Computed values

## SiH3N(C(CH3)(NCH(CH3)2))(CH(CH3)2)* → iPr-amd* + SiH3* on Cu(111), iPr-amd: N,N'-diisopropylacetamidinate
optB88-vdW//rev-vdW-DF2 results
remark: the same calculation in rev-vdW-DF2 missed its lab check; a lower, chelated state may have been missed
energy barrier for the surface reaction from the adsorbed initial state: 0.50 eV

## surface reaction MoOCl4_ads → MoCl4_ads + O_ads on Mo(321) with 7.2 × 10¹⁴ cm⁻² of preadsorbed CH3, 1.11 nm² surface supercell
rev-vdW-DF2 results
remark: this method missed its lab check on clean surfaces' barriers; the barrier may be too high, as the path starts above the reactants' lowest state; the layer rearranges into a higher form than its reference, and a lower one may exist; the search may have missed a lower arrangement of the layer; the clean surface's value is doubtful
difference in gas-referenced transition-state energy between the covered and clean surfaces (covered − clean): 4.79 eV

## polar orthorhombic (Pca21) ZrO2 with Zn on 3.12% of the cation sites and compensating vacancies on 1.56% of the O sites, (111) film at +2% biaxial strain, one quasi-random Zr31ZnO63 cell, uniform polarization reversal with oxygen crossing the cation planes, through Pbcm
r²SCAN+rVV10 results
saddle-point volume per cation site: 34.14 Å^3
calculated band gap E_g (at the transition state): 3.8 eV

## 4H-SiC in P63mc, hydrogen-boron pair (H_i–B_C), C_k site, net magnetic moment 1 μB when the charge is -1 and 0 μB when it is -2
r²SCAN results
remark: one charge is never the lowest (negative U); the pair isn't bound at some charges; one vibration describes it poorly; from an extrapolated curve; such values missed their lab check
Huang–Rhys factor on the q = -2 potential energy surface, starting from the q = -1 structure: 17

## InGaZnO4 in P2/m, osmium substituting for gallium, Ga and Zn ordered in rows, charge 0, spin 3/2, about Cs symmetry, nucleus: Ga with 5 O at 1.92 to 2.00 Å, 3.19 Å from the atom with the most spin
HSE06 results
⁶⁹Ga quadrupole coupling constant: 14.3 MHz
η_EFG: 0.83
atomic spin population (Voronoi partitioning): -0.002 electrons
N_s↑ − N_s↓ in the atom's PAW sphere: -0.003 electrons
p-projected spin magnetization within the atom's PAW sphere: -0.001 electrons

## HfZrO4 in Pc, yttrium-fluorine pair (Y_Zr–F_O), polar orthorhombic phase, Hf and Zr in alternate (001) planes, charge +1, spin 1/2, on the O site with 1 Hf and 2 Zr at a mean 2.11 Å, about C1 symmetry, nucleus: Hf with 7 O at 2.04 to 2.22 Å, 2.17 Å from the atom with the most spin
DD-PBE0 on HSE06 geometries results
remark: a lower, rearranged state exists
atomic spin population (Voronoi partitioning): -0.017 electrons

## rutile TiO2 in P42/mnm, platinum substituting for titanium, charge +2, spin 1, about C1 symmetry, nucleus: Ti with 6 O at 1.81 to 2.14 Å, 2.14 Å from the atom with the most spin, mean of 2 alike
HSE06 results
remark: hardly checked against measurements for such a metal
⁴⁷Ti isotropic hyperfine coupling constant: 1.25 MHz
⁴⁷Ti anisotropic hyperfine coupling b (A∥ = a + 2b): -0.10 MHz

## [Ti(C5H7O2)2(H2O)2]²⁺ dissolved in water, octahedral, singlet, ligand bound by 4 carbonyl O; ligand, in any protonation state: acetylacetonate
ωB97M-V/SMD//B3LYP-D4 with no outer waters results
energy of the highest occupied molecular orbital: -9.906 eV
LUMO level (possibly a diffuse orbital): -1.714 eV
solvation energy ΔE_solv in implicit solvent: -730.8 kJ mol⁻¹
dipole moment relative to the centre of mass: 8.36 D

## sapphire (Al2O3), molybdenum substituting for aluminum, charge +1, spin 1, about C1 symmetry, nucleus: Al with 6 O at 1.85 to 1.97 Å, 3.29 Å from the atom with the most spin
DD-PBE0 on HSE06 geometries results
²⁷Al C_Q: 2.16 MHz
atomic spin population (Voronoi partitioning): 0.004 electrons

## SiH2Cl2* → SiHCl2* + H* on Si-terminated PtSi(011) (b < a < c) with 5.1 F nm⁻² preadsorbed, 1.58 nm² surface supercell
rev-vdW-DF2 results
remark: not checked against measurements
reaction energy relative to isolated adsorbed species, without coadsorbate interactions: -0.03 eV

## non-crystalline HfO2 carrying 6.7 fluorine atoms per nm² of surface, Cl atom (bonded to Cl) of intact adsorbed Cl2, adsorbate coverage of 0.84 per nm²
HSE06 ΔSCF on r²SCAN+rVV10 geometries results
remark: its lab check passed, but had no case like this; one small patch, and a learned potential made the glass; the surface is metastable, as it has a lower form; less sure, as electrons probably drifted into a level that the hole pulls down
Cl 2p3/2 binding energy (referenced to the vacuum level of the adsorbate-free surface, calibrated to one measured line): 206.74 eV

## amorphous multicomponent oxide with In, Ga and Zn cations in a mole ratio of 3:2:1, Zn atom (bonded to 4 O; 3.76 Å from the defect) at an O vacancy holding one H (charge +1; as H on metal; the missing O was bonded to 1 In, 1 Ga and 1 Zn; nearest metals Ga at 1.8 Å, Zn at 1.9 Å, In at 2.3 Å, Ga at 3.2 Å and Ga at 3.5 Å)
r²SCAN results
remark: such values missed their lab check; a learned potential made the glass
zinc-67 quadrupolar coupling C_Q: -20.4 MHz
quadrupolar asymmetry: 0.61

## diamond-cubic Ge in Fd-3m, S on Ge's site next to Sb on Ge's site, at the measured lattice, charge +1, atom: Ge with 1 S at 2.39 Å and 3 Ge at 2.44 to 2.47 Å, 2.4 Å from the defect
PBEsol ΔSCF on r²SCAN geometries results
remark: such values missed their lab check; one k-point can split like atoms by about 0.3 eV; less sure, as charge may have moved towards the hole
Ge 2p core-level shift relative to the perfect crystal: 0.58 eV

## SiO2 on Si0.75Ge0.25(110) strained to Si, Si atom (bonded to 3 O at 1.60 to 1.64 Å and 1 Si at 2.42 Å; 1.2 Å from the defect's centre; 1.8 Å into the amorphous SiO2 from the interface) at an O vacancy (charge 0; 0.6 Å into the amorphous SiO2 from the interface) in a stack
HSE06 results
remark: one small model of the interface
Si IAO charge (ground state): 1.48 e

## amorphous multicomponent oxide with In, Ga and Zn cations in a mole ratio of 2:3:1, Ga atom (neighbours O at 1.85, 1.87 and 1.88 Å; H at 1.55 Å; nearest metal Ga at 2.95 Å; 1.55 Å from the defect) at an O vacancy holding two H (charge 0; as two H on metals; the missing O was bonded to 1 In, 2 Ga and 1 Zn; nearest metals Ga at 2.0 Å, Ga at 2.2 Å, In at 2.3 Å, Zn at 2.8 Å and Ga at 3.4 Å)
r²SCAN ΔSCF results
remark: not checked against measurements; a learned potential made the glass
XPS chemical shift ΔE_b of the Ga 2p level relative to its mean in the defect-free film: -0.29 eV

## In-Ga-O in the amorphous phase (In:Ga at. ratio 1:5), Ga atom (with a share of the trapped electrons; neighbours O at 1.87, 1.91 and 1.94 Å; nearest metal Ga at 2.47 Å; 1.45 Å from the defect) at an O vacancy (charge 0; the missing O was bonded to 3 Ga; nearest metals Ga at 1.4 Å, Ga at 1.7 Å, Ga at 2.1 Å, Ga at 3.1 Å and Ga at 3.6 Å)
HSE06 ΔSCF on r²SCAN geometries results
remark: not checked against measurements; a learned potential made the glass
XPS chemical shift ΔE_b of the Ga 2p level relative to its mean in the defect-free film: -0.04 eV

## oxidation of the Cd–S bond in the CdS cluster model Cd(OH)(H2O)2-SH by H2O2 in aqueous solution, 3 further explicit waters, etchant at 1 mol/L, a second alternative to the lowest path found, multistep oxidation
LC-ωPBE-D3(BJ)/SMD//B3LYP-D4 results
remark: this method missed its lab check; a structure keeps a stray imaginary mode; the metal has fewer neighbors than in many solids, so may react far more easily than its film; the metal may hold too few waters; ωB97M-V's barriers on metals are below measured ones
Gibbs free energy barrier at 25 °C (largest rise from the reactants or any preceding minimum): 161.2 kJ mol⁻¹

## amorphous In-Zn oxide (In:Zn = 1:2), O atom (neighbours Zn at 1.93 Å (which has 4 O), In at 2.05 Å (5 O), In at 2.13 Å (6 O); 3.23 Å from the defect) at an O vacancy (charge +2; the missing O was bonded to 3 Zn; nearest metals Zn at 2.1 Å, Zn at 2.2 Å, Zn at 2.8 Å, Zn at 2.8 Å and Zn at 3.2 Å), 1 eV broadening, energy scale calibrated to ZnO's measured peak
r²SCAN with a full core hole results
remark: not checked against measurements; a learned potential made the glass
oxygen K-edge photoabsorption cross section at peak 1 of 2: 0.70 Mb
O K-edge XAS peak cross-section (peak 2 of 2): 0.96 Mb

## adsorbate-free Co(0001), Al atom (in C2H6Al; bonded to 2 C, and to 3 Co of the surface) of the adsorbed product of the step AlHMe2 → AlMe2* + H*, adsorbate coverage of 1.19 per nm²
RPBE ΔSCF on r²SCAN+rVV10 geometries results
remark: not checked against measurements; the product may have lower forms
core-level Al 2p3/2 binding-energy shift (relative to Al bonded to H and 2 C in gaseous AlHMe2, after adding the adsorbate-free surface's work function): -2.63 eV

## Ru(MeCp)2 adsorbed on Ru(0001) precovered with 7.5 NH per nm², 1.59 nm² surface supercell
r²SCAN+rVV10//rev-vdW-DF2 results
remark: the same calculation in rev-vdW-DF2 missed its lab check on clean surfaces; the layer has a lower arrangement that the search missed; it binds differently on the clean surface
weakening of adsorption relative to the clean surface (positive if weaker): 0.45 eV

## In-Zn-O in the amorphous phase (In:Zn at. ratio 1:5), O atom (neighbours Zn at 1.86 Å (which has 3 O), Zn at 1.95 Å (4 O), Zn at 2.14 Å (4 O), In at 2.17 Å (5 O); 2.46 Å from the defect) at an O vacancy (charge +2; the missing O was bonded to 1 In and 3 Zn; nearest metals Zn at 2.0 Å, Zn at 2.2 Å, Zn at 2.5 Å, In at 2.6 Å and In at 3.3 Å), convolved with a 1 eV broadening function, energies calibrated on the observed peak of ZnO
r²SCAN with half a core hole results
remark: not checked against measurements; a learned potential made the glass
oxygen K-edge photoabsorption cross section at peak 1 of 2: 0.71 Mb
O K-edge XAS peak cross-section (peak 2 of 2): 1.15 Mb

## α-cristobalite SiO2(101) with 4.9 single silanols per nm², band of the rock of CH3 bonded to N (mixed with the antisymmetric N-C stretch of CH3 bonded to N; bend of OH bonded to Si; the 2nd highest in wavenumber of 3 such; 10 modes per cell) at the reacting site after the step O-SiMe3* + Sn(NMe2)4 → O-Sn(NMe2)3* + SiMe3(NMe2) (earlier: SiMe3(NMe2) binds at O-H and loses NMe2 as HNMe2), 1.6 nm² cell
r²SCAN+rVV10 results
remark: the product may have lower forms
relative contribution of the named vibration to the band: 70 %

## half-monolayer (2×1) phase of O in triply coordinated sites on W(110), surface W atom (bonded to 10 W, and to Cl and Hf of the adsorbate; 1.1 Å below the adsorbate-free surface's top heavy atom) beside the adsorbed product of the step HfCl4 → HfCl3* + Cl*, adsorbate coverage of 0.88 per nm²
r²SCAN ΔSCF on r²SCAN+rVV10 geometries results
remark: its lab check passed, but had no case like this; the product may have lower forms
W 4f7/2 BE (vs. E_F, one-point calibration to experiment): 31.26 eV
W 4f7/2 core-level shift with respect to the substrate line: -0.13 eV
initial-state contribution to the W 4f7/2 core-level shift relative to the substrate peak: 0.04 eV
ΔBE_final(W 4f7/2) vs. substrate peak: -0.17 eV

## Ge dangling bond with mixed back-bonding (two Si, one Ge) near SiO2-covered relaxed Si0.5Ge0.5(001), 0.9 Å into the Si0.5Ge0.5 from interface 1, total charge 0, reaction: Ge-H + H′2 → Ge-H′ + HH′
r²SCAN+rVV10 results
remark: one path at one site in one model; the same calculation in HSE06 missed its lab check
reaction energy (negative = exothermic): 0.00 eV